With DFT (PBEsol), we obtain for triclinic Ga6N2P2SbAs in P1 a D(E) averaged from about 0.4 eV below to about 0.4 eV above EF of 0.077 states/eV per atom, a Hill shear modulus of 51.14 GPa, a Hill-averaged Young's modulus of 129.1 GPa, a Hill-averaged Poisson ratio of 0.262, an empirical-model Hv of 7.722 GPa and an isotropic aggregate VP of 5.445 km s⁻¹.